Simulation summary

Cs₂BaMnBr₆ (space group P-3m1, No. 164) | r2SCAN+rVV10 (remark: doubtful) | orientationally averaged effective hole mass (harmonic average) 2.174 m₀